DD-PBE0 on HSE06 geometries run on monoclinic HfO2, Sc–Ti defect pair (Sc_Hf–Ti_Hf), charge 0, spin 1/2, about C1 symmetry, nucleus: O with 3 Hf at 2.05 to 2.20 Å, 2.6 Å from the atom with the most spin (remark: a lower, rearranged state exists) finished: isotropic ¹⁷O hyperfine coupling a = -16.6 MHz, axial ¹⁷O hyperfine coupling b (A∥ = a + 2b) = -15.8 MHz, quadrupole coupling eQVzz/h of ¹⁷O = -2.02 MHz, net spin on the atom (in its Voronoi cell) = 0.092 electrons